DFT results

Formula  Symmetry  Case  Theory  Remark  Result
wurtzite CoO  P63mc  -  r2SCAN+U  -  energy of a vacancy of O in a face 4.00 eV
silicon dicarbodiimide  Pn-3m  selenium at an interstitial site  the study of a defect (r2SCAN, against HSE06's band edges)  -  defect's formation energy in mid-gap, under the growth that favours it 2.25 eV; interstitial's formation energy in mid-gap, from its element 2.25 eV
MgTa2N3 (11-22) surface  P6_3/mcm  -  DFT-LDA  -  work function 4.16 eV
ilmenite-type cadmium metagermanate  -  -  r2SCAN+U  -  bulk modulus 176 GPa
AuIrSe4  P2/m  -  HSE06 hybrid DFT  -  calculated band gap 0.55 eV
BaNiTeO6  P312  -  r2SCAN+U  without LO-TO splitting  highest zone-center phonon frequency 696 cm-1
Hg2TeCl3 (10-2) surface  P2_1/c  -  HSE06, as a correction to r2SCAN+rVV10  -  ionisation energy by HSE06 7.47 eV; electron affinity by HSE06 4.45 eV
AlCrW2O8  P2/c  -  r2SCAN+U  -  volume 10.3 Å³/atom
LaNb3O9  C2/m  -  r2SCAN meta-GGA  no self-trapped carrier was found  electron self-trapping energy 0.00 eV
ScNi3 (111) surface  Pm-3m  -  r2SCAN meta-GGA  -  work function 4.13 eV
Bi2W3O10(TeO3)2  C2/c  niobium replacing tellurium  the study of a defect in HSE06 (in r2SCAN's lattice)  -  defect's donor level by HSE06, below the conduction-band bottom 1.04 eV; defect's acceptor level by HSE06, above the valence-band top 3.43 eV; defect's deepest level by HSE06, from the nearer band edge 1.04 eV
Mg2Rh5SiB2  P4/mbm  (311) surface  r2SCAN meta-GGA  -  work function 4.42 eV